First-principles data

At the GGA-PBE level, hexagonal Lu$_{2}$Mn$_{6}$Rh$_{3}$C$_{6}$ (P6/mmm) shows a maximum spin magnetic moment on a single atom of 1.500 μ_B. According to RPBE, cubic NiZrF$_{6}$ (Fm$\bar{3}$m) has a maximum spin magnetic moment on a single atom of 1.737 μ_B. According to GGA-PBE, Li2InFeO4 (F222) has a maximum spin magnetic moment on a single atom of 3.847 μ_B. According to GGA-PBE, rhombohedral LaMnO$_{3}$ (lanthanum manganite) (R$\bar{3}$c) has a maximum spin magnetic moment on a single atom of 3.280 μ_B. When LaMnO3 (Pnma) is measured, the ordered moment is 3.7 μB (for Mn). At the LDA level, manganese tungsten oxide (MnWO4) (#13) (spins ferromagnetic) shows a maximum spin magnetic moment on a single atom of 4.164 μ_B. Measurements on MnWO4 (P2/c) find an ordered moment of 4.42 μB (for Mn). At the r²SCAN level, orthorhombic CaVGe$_{2}$O$_{7}$ (Ama2) shows a maximum spin magnetic moment on a single atom of 1.050 μ_B. According to r²SCAN, orthorhombic Ag$_{2}$Ni$_{2}$O$_{3}$ (P2$_{1}$2$_{1}$2$_{1}$) has a maximum spin magnetic moment on a single atom of 1.610 μ_B. According to r²SCAN, monoclinic CaYCo$_{4}$O$_{7}$ (C2) has a maximum spin magnetic moment on a single atom of 2.670 μ_B.